First-principles data

- Ti₂W₇ [P-3m1], lattice parameters set to Hf₂W₇ values: optPBE-vdW electronic density of states near the Fermi level (within about 0.2 eV) 0.835 states/eV per atom
- Pb₅Bi₂OSe [P4/mmm], lattice parameters set to Ba₅Bi₂OSe values: r²SCAN average nearest-neighbor distance 3.094 Å, average distance from the Pb site to the atoms in its nearest-neighbour shell 3.242 Å
- BeSe₂ [Pnnm], P = 4 GPa: r²SCAN theoretical minimum direct band gap 0.717 eV
- scandium monotelluride [P6₃/mmc], -1% biaxial strain parallel to (0001): LDA electronic density of states near the Fermi level (within about 0.2 eV) 0.533 states/eV per atom, ΔE vs. the undeformed cell 1.202 meV atom⁻¹, half-trace of the in-plane stress tensor (compression negative) -0.877 GPa
- Ni4Au2CuAgPb8 [C2/m], at 3 GPa: HSE06 electronic density of states near the Fermi level (within about 0.4 eV) 0.414 states/eV per atom
- FeRh₃Al₂ [P4/mmm]: PET-OMat-S (machine-learned potential) bulk modulus B 186 GPa
- platinum monoboride [Cmcm], lattice parameters set to NiB values: HSE06 theoretical energy band gap 0.00 eV
- YLuO₃ [R-3c]: GGA-PBEsol conduction-band effective mass 0.46 m₀